Calculated properties

DFT-r2SCAN run on MoHg7As7P6 in R3 finished: average volume per atom = 25.9 Å³ per atom
DFT-r2SCAN run on orthorhombic CaLaAg3 intermetallic in No. 63 finished: shear modulus μ = 15 GPa, Young modulus = 41 GPa
DFT-r2SCAN run on ScAuSi in F-43m finished: E_form = -0.73 eV/atom
DFT-r2SCAN run on NaLiBa2B12Se2 in C2/m finished: E_form = -0.61 eV/atom
r2SCAN+U run on orthorhombic YCuWO6 (yttrium copper tungsten oxide) in No. 33 finished: shear modulus μ = 90 GPa, Young modulus = 229 GPa
DFT-r2SCAN run on monoclinic Sm2RhCu intermetallic in No. 11 finished: E_form = -0.55 eV/atom
r2SCAN+U run on triclinic Mg3RuW4O16 (magnesium ruthenium tungsten oxide) in No. 2, (211)-oriented surface (remark: with the H2O split) finished: H2O adsorption energy at a metal or metalloid cation site = -2.58 eV, ΔΔE_ads(CO − H2O) at a metal/metalloid ion site = 0.93 eV
r2SCAN+rVV10 run on monoclinic MoW2TaHfLaS10 in No. 11 finished: calculated energy gap = 0.75 eV
DFT-r2SCAN run on YPt3Cu6Au3 in Imm2, (031) surface finished: surface energy γ = 1.47 J/m^2
DFT-r2SCAN run on ZrTaN2 in P63/mmc, (10-13) surface finished: surface energy γ = 1.80 J/m^2
DFT-r2SCAN run on L10 AlMn finished: total magnetic moment per atom = 0.00 Bohr magnetons per atom
DFT-r2SCAN run on tetragonal TiRu4Si5 (titanium ruthenium silicide) in No. 123, (112)-oriented surface finished: electron work function = 4.55 eV
DFT-r2SCAN run on tetragonal Zr2WRu5B2 (zirconium tungsten ruthenium boride) in No. 127 finished: E_form = -0.62 eV/atom
DFT-r2SCAN run on hexagonal WTeS in No. 186, (0001)-oriented surface (remark: may be polar) finished: surface energy γ = 0.11 J/m^2
r2SCAN+U run on monoclinic Bi2Mg7O10 (bismuth magnesium oxide) in No. 4 finished: shear modulus μ = 71 GPa, Young modulus = 171 GPa
DFT-r2SCAN run on MoSb2O8 in P21 finished: average volume per atom = 11.8 Å³ per atom
DFT-r2SCAN run on ScAsO3 in Pnma finished: crystal density = 4.68 g/cm3, ΔE vs. competing phases = 77 meV per atom, cohesion energy = 5.54 eV/atom
DFT-r2SCAN run on rhombohedral ZrNbNi3Si (zirconium niobium nickel silicide) in No. 160 finished: shear modulus μ = 101 GPa, Young modulus = 259 GPa
r2SCAN+rVV10 run on tetragonal ordered In0.5Ga0.25Al0.25As in No. 82 finished: crystal density = 5.16 g/cm3, cohesion energy = 3.48 eV/atom
DFT-HSE06 run on orthorhombic K2MoO3F4 in No. 36 finished: calculated direct gap E_g^dir = 4.30 eV, calculated fundamental gap including spin–orbit effects = 4.30 eV
DFT-r2SCAN run on trigonal SnGe6As in No. 164 finished: E_form = 0.00 eV/atom
DFT-r2SCAN run on trigonal Ni3Pt7B (nickel platinum boride) in No. 156 finished: bulk modulus K = 231 GPa
DFT (LDA) run on trigonal LiCu2P (lithium copper phosphide) in No. 164 finished: calculated energy gap = 0.00 eV
DFT-r2SCAN run on hexagonal Ti2Fe3Si (titanium iron silicide) in No. 194 finished: total magnetic moment per atom = 0.67 Bohr magnetons per atom
r2SCAN+rVV10 run on cubic Zn3BeTe4 (zinc beryllium telluride) in No. 215 finished: average volume per atom = 26.6 Å³ per atom
r2SCAN+rVV10 run on orthorhombic KTa3O8 (potassium tantalum oxide) in No. 63 finished: shear modulus μ = 28 GPa, Young modulus = 75 GPa
DFT-r2SCAN run on trigonal Sn4ZnPt5Pd4Sc5 in No. 156 finished: E_form = -0.92 eV/atom
DFT-r2SCAN run on trigonal Mg3Zr9O2 (magnesium zirconium oxide) in No. 150, (0001)-oriented surface finished: surface energy γ = 1.28 J/m^2
DFT-HSE06 run on tetragonal MgCuAgSiS4 in No. 82 finished: total magnetic moment per atom = 0.00 Bohr magnetons per atom
r2SCANh run on monoclinic TaLaO4 finished: E_form = -3.55 eV/atom
r2SCAN+rVV10 run on K2PtCl6-type ZrRb2Cl6 finished: E_form = -2.34 eV/atom
DFT-r2SCAN run on tetragonal Li2AcInSe4 (lithium actinium indium selenide) in No. 121 finished: ionisation energy of a hydrogen-like donor = 54.1 meV, effective Bohr radius of a hydrogenic donor = 9.1 Å, effective static dielectric constant seen by a point charge = 14.8